DFT results

Q: What does r2SCAN+D3(BJ) give for nitrous oxide (N2O) (Pnma, no. 62) (at 6 GPa)?
A: The V/N is 11 A^3/atom.

Q: What does MACE-MPA-0 (machine-learned potential) give for MnNiV2O7 (C2, no. 5) (-4.5% uniaxial strain along [001]) (remark: not the ground state)?
A: The V/N is 13 A^3/atom.

Q: What does DFT-PBEsol give for RbAu3S2 (C2/m, no. 12)?
A: The formation energy from the elements is -0.3 eV atom⁻¹.

Q: What does PET-OMat-S (machine-learned potential) give for B5P2BiSb2 (R3m, no. 160) (remark: without LO-TO splitting)?
A: The highest Γ-point phonon frequency is 759 cm^-1.